Calculated properties

AuAg (I4<sub>1</sub>/amd) (initially I41/amd) was studied in HSE03, where its computed band gap equals 0.0 eV.

MgZn<sub>6</sub>Te<sub>7</sub> (R3m) was studied in HSE06 (remark: doubtful: the k-mesh, or the interpolation on it, may be too coarse), where its computed band gap equals 2.3 eV.

Ba<sub>2</sub>GaO<sub>3</sub>Br (P4/nmm) (9 GPa) was studied in r²SCAN, where its computed band gap equals 2.7 eV.

In<sub>5</sub>CN<sub>4</sub> (I4/m) ((110) biaxial strain, ε = +0.75%) was studied in GAM, where its computed band gap equals 0.0 eV.

Within GW (G₀W₀@HSE06), Ga<sub>4</sub>BPAs<sub>4</sub> (Imm2) is found to have a computed band gap of 1.1 eV.

Within LDA, CH3Cl (Cmc21) (at 4.5 GPa) is found to have a computed band gap of 4.9 eV.

TaTe<sub>3</sub>Se (Ama2) was studied in optB88-vdW, where its computed band gap equals 0.0 eV.

Within evGW0@r2SCAN, C<sub>4</sub>H<sub>11</sub>NO<sub>2</sub>S (Pmn2<sub>1</sub>) (shear strain of +1.12% between the [100] and [001] directions) is found to have a computed band gap of 9.3 eV.

Within r2SCAN+rVV10, TiGeSi2O8 (P3) is found to have a computed band gap of 4.8 eV.

Y<sub>4</sub>SiO<sub>8</sub> (C2/m) (3 GPa) was studied in HSE06@PBE, where its computed band gap equals 5.2 eV.

Within LDA, K<sub>2</sub>ZrTiO<sub>6</sub> (Cm) (uniaxially strained by +0.8% along [100]) is found to have a computed band gap of 2.2 eV.

Na<sub>4</sub>Cd<sub>4</sub>P<sub>2</sub>BiSb (Pm) was studied in AM05, where its computed band gap equals 0.0 eV.

Within r²SCAN, MoCo<sub>3</sub> (R-3m) (keeping the TaCo<sub>3</sub> lattice) is found to have a computed band gap of 0.0 eV.

TaNbFe (Fmmm) was studied in HSE06, where its computed band gap equals 0.0 eV.

Within HSE06, tetragonal SrCuO<sub>2</sub> ((100) biaxial strain, ε = -3.6%) is found to have a computed band gap of 0.0 eV. Experiment gives unstrained SrCuO2 (phase not stated) an optical gap of 1.8 eV.

Within r²SCAN, Ga4Al3N3As4 (Imm2) (+3% biaxial strain in the (010) plane) is found to have a computed band gap of 0.0 eV.

In<sub>3</sub>GaN<sub>3</sub>Sb (P3m1) (keeping the In<sub>3</sub>AlN<sub>3</sub>Sb lattice) was studied in HSE06, where its computed band gap equals 0.0 eV.

Within HSE06, CoNiCu3 (Imm2) is found to have a computed band gap of 0.0 eV.

R-Nb<sub>2</sub>O<sub>5</sub> ((100) biaxial strain, ε = -0.75%) was studied in PBEsol, where its computed band gap equals 2.1 eV. Measurements on unstrained Nb2O5 (phase not stated) find a band gap of 3.4 eV (approximate).

CsRbWO<sub>4</sub> (I-4) was studied in DD-r2SCANH, where its computed band gap equals 8.5 eV.

Within HSE06, InAl<sub>3</sub>N<sub>2</sub>P<sub>2</sub> (P3m1) (keeping the GaAl<sub>3</sub>N<sub>2</sub>P<sub>2</sub> lattice) is found to have a computed band gap of 0.5 eV.

Within AM05, Zr4SnC2Sb (P-6m2) is found to have a computed band gap of 0.0 eV.

GaAl<sub>6</sub>Sb<sub>4</sub>As<sub>3</sub> (R3m) ((0001) biaxial strain, ε = -1.5%) was studied in PBEsol, where its computed band gap equals 0.3 eV.

Within DD-PBE0, Ca<sub>3</sub>SnO<sub>5</sub> (I4/mcm) is found to have a computed band gap of 3.1 eV.